At the optB88-vdW//r2SCAN+rVV10 level, the reaction [C4H9O3P]H* + MoCl5 → [C4H9O3P]MoCl4* + HCl at a full inhibitor layer of butylphosphonic acid (bound by BuPO3H2 + OH* → PC4H10O3* + H2O; 0.7 per nm²) on methyl-functionalized amorphous SiO2 (model of SiOCH) with 2.8 Si-CH3/nm² and 1.4 OH/nm² (supercell area of 1.45 nm²) (remark: not checked against measurements; one patch of a glass that a learned potential made; the slab may have a lower form) shows an ETS − E(separated reactants) of -0.62 eV and a transition-state energy relative to the adsorbed state of 0.82 eV. At the PBEsol + Boltzmann transport with a constant mean free path level, BaPt2Cd4 [P42/mnm] (r2SCAN structure) (remark: the same calculation in r2SCAN missed its lab check) shows an initial slope dρ_H/dB of the ordinary Hall resistivity for B ∥ a at 295 K (negative if electron-like) of 0.834 ×10⁻¹⁰ m³/C, an ordinary weak-field Hall coefficient at 295 K with the field along the c axis (negative for electron-like carriers) of 0.352 ×10⁻¹⁰ m³/C and a directional mean of the ordinary Hall coefficient for ωcτ ≪ 1 at 295 K (RH < 0 for electrons) of 0.673 ×10⁻¹⁰ m³/C.